Calculations on CsPaUO6 [Imma] with r2SCAN yield an electron effective mass of 29.00 m₀.
With r2SCAN, we obtain for Eu2Ir3Ga9 [Cmcm] a largest spin magnetic moment in an atom-centered sphere of 6.70 μB and an energy by which the best altermagnetic configuration is favored over the best non-altermagnetic one of -0.2 meV per magnetic atom.
With r2SCAN, we obtain for CaCoRu₂B₂ [#65] a stiffness matrix element C44 of 81.6 GPa, a stiffness matrix element C55 of 127 GPa and a stiffness matrix element C66 of 57.7 GPa.
Calculations on Ni₄Pt₄Cu [#139] with r2SCAN yield a Ni 3d PDOS at E_F (states/eV/Ni atom) of 1.11, a Pt 5d PDOS at E_F (states/eV/Pt atom) of 0.73 and a Cu 3d PDOS at E_F (states/eV/Cu atom) of 0.27.